DFT results

CrRh8, (100)-oriented film, roughly 8 Å in thickness, corresponding to a {110} face of the cubic parent | HSE06 | computed band gap Eg 0.00 eV
(11-20)-oriented Y2NiAs2 surface (P63/mmc), d_slab = 8.1 Å | r2SCAN+rVV10 | valence band maximum below the vacuum level 3.81 eV